Computed values

hybrid DFT (HSE06) run on tetragonal MnPd2Ga [I4/mmm], (100)-oriented surface, 7.9 Å thick film finished: density of states within about 0.2 eV of the Fermi level = 0.321 states/eV per atom, largest spin moment on one atom = 4.641 μB
TASK run on tetragonal ordered InAs0.5Sb0.5 [P4/nmm] (remark: doubtful) finished: density of states within about 0.2 eV of the Fermi level = 0.280 states/eV per atom
HSE12s run on tetragonal CaSc2In3 [P4/mmm] finished: density of states within about 0.2 eV of the Fermi level = 0.545 states/eV per atom
DFT (LDA) run on monoclinic ZrReSe4 [C2/m], two-dimensional (2D) nanosheet, 2-layer slab (remark: doubtful: the cells may differ in a second way, such as a distortion that only some of them made, so their differences needn't come from the stated change) finished: density of states within about 0.2 eV of the Fermi level = 0.422 states/eV per atom
hybrid DFT (HSE06) run on tetragonal LaYAgAl [P4mm] finished: density of states within about 0.2 eV of the Fermi level = 0.558 states/eV per atom, mean Fermi velocity = 4.071 10⁵ m/s
DFT (r2SCAN) run on orthorhombic Ti2BN [Cmcm], (100)-oriented surface, 6.2 Å thick film finished: density of states within about 0.2 eV of the Fermi level = 0.519 states/eV per atom
DFT (r2SCAN) run on SrMg2Ag4, (100) slab, thickness t ≈ 11 Å (ordered-cell indices), Au substitution at the outermost Ag sites (remark: doubtful) finished: density of states within about 0.2 eV of the Fermi level = 0.416 states/eV per atom
BEEF-vdW run on tetragonal V3B2 [P4/mbm] finished: density of states within about 0.2 eV of the Fermi level = 0.366 states/eV per atom
r2SCAN+D3(BJ) run on tetragonal Au8Cu [I4/mmm], (001)-oriented surface, 5.9 Å thick film (remark: doubtful) finished: density of states within about 0.2 eV of the Fermi level = 0.354 states/eV per atom
hybrid DFT (HSE06) run on tetragonal cobalt digermanide (CoGe2) [I4/mcm], (101)-oriented surface, 3.8 Å thick film finished: density of states within about 0.2 eV of the Fermi level = 0.474 states/eV per atom
DFT-PBEsol run on hexagonal Mg3La3IrPd2 [P-62m], (10-10)-oriented surface, 13.0 Å thick film finished: density of states within about 0.2 eV of the Fermi level = 0.767 states/eV per atom
optPBE-vdW run on tetragonal IrPt8 [I4/mmm], (001)-oriented surface, 7.8 Å thick film finished: density of states within about 0.2 eV of the Fermi level = 1.662 states/eV per atom
DFT (r2SCAN) run on tetragonal NbCuAl [I4mm] finished: density of states within about 0.2 eV of the Fermi level = 0.409 states/eV per atom, mean Fermi velocity = 5.024 10⁵ m/s
vdW-DF-C09 run on tetragonal LaRuIrP2 [P4/nmm], (100)-oriented surface, 8.4 Å thick film finished: density of states within about 0.2 eV of the Fermi level = 0.570 states/eV per atom
DFT-PBEsol run on tetragonal MgIr4 [I4/m], (110)-oriented surface, 4.3 Å thick film finished: density of states within about 0.2 eV of the Fermi level = 1.058 states/eV per atom
hybrid DFT (HSE06) run on tetragonal LaNi4Si2 [I4/mcm], (101)-oriented surface, 5.1 Å thick film finished: density of states within about 0.2 eV of the Fermi level = 0.470 states/eV per atom
hybrid DFT (HSE06) run on Ti2NbPd [P4/mmm], (110) surface, 11.2 Å film finished: density of states within about 0.2 eV of the Fermi level = 0.869 states/eV per atom
hybrid DFT (HSE06) run on monoclinic Ca3Mg2Ga4 [C2/m] finished: density of states within about 0.2 eV of the Fermi level = 0.357 states/eV per atom
DFT (LDA) run on ZrTiPd2 [P4/mmm], (110) surface, 6.5 Å film finished: density of states within about 0.2 eV of the Fermi level = 1.070 states/eV per atom
DFT (LDA) run on monoclinic Sc5AsTe5 [C2/m], (100)-oriented surface, 6.0 Å thick film finished: density of states within about 0.2 eV of the Fermi level = 0.769 states/eV per atom
MVS run on tetragonal MnCoSe2 [P-4m2], two-dimensional (2D) nanosheet, 2-layer slab finished: density of states within about 0.2 eV of the Fermi level = 0.718 states/eV per atom, spin polarisation near the Fermi level = -17.29 %, largest spin moment on one atom = 3.863 μB
WC run on hexagonal Ca2Pd6Ge3 [P-62m], (10-10)-oriented surface, 18.9 Å thick film finished: density of states within about 0.2 eV of the Fermi level = 0.462 states/eV per atom
DFT-PBEsol run on rhombohedral RhCoPt2 [R-3m] finished: density of states within about 0.2 eV of the Fermi level = 1.406 states/eV per atom, mean Fermi velocity = 3.402 10⁵ m/s, spin polarisation near the Fermi level = -7.74 %, shear modulus (Hill average) = 120.5 GPa, Young's modulus (Hill average) = 314.6 GPa, elastic constant C11 = 461.9 GPa
hybrid DFT (HSE06) run on orthorhombic YNiCu [Pmma], (100)-oriented surface, 10.0 Å thick film (remark: doubtful) finished: density of states within about 0.2 eV of the Fermi level = 0.518 states/eV per atom